First-principles data

crystal; symmetry; system; theory; remark; result; observed
In2AlP2As; Imm2; (100) slab, 8.3 Å film; RPBE; -; ionization energy 5.26 eV; -
BiSbS3; Pnma; 2D sheet, 2 layers; HSE06@PBE; -; EA 3.98 eV; -
CsTlTiF6; P3m1; -; SCAN; doubtful: it includes the strain energy of another functional's geometry; formation energy referenced to the P-3m1 phases of Tl2TiF6 and Cs2TiF6 9.001 meV per atom; -
BiSb7; R3m; neutral missing Sb atom (v(Sb)) (site 2 of 3), 32-atom cell; DFT (PBE); -; computed ε(lowest unoccupied) − ε(highest occupied) 0.000 eV; -
In2Ga5As7; P1; neutral As-on-Ga antisite (As(Ga)) (site 3 of 5), 28-atom cell, from the pure elements; DFT (PBE); -; defect formation energy 1.74 eV; -
half-Heusler TiPtSn; F-43m; neutral interstitial O atom (O(i)), 24-atom cell, from the pure elements; MACE-MPA-0 (machine-learned potential); -; defect formation energy -1.16 eV; -
silicon; -; -; vdW-DF-cx; -; computed min. direct gap 2.530 eV; smallest direct gap 3.4 eV (diamond, approximate)
ordered Sn0.25Si0.25Ge0.5; P63mc; (10-10) slab, 10.7 Å film, hydrogen-capped; DFT (PBEsol); -; computed electronic band gap 0.39 eV; -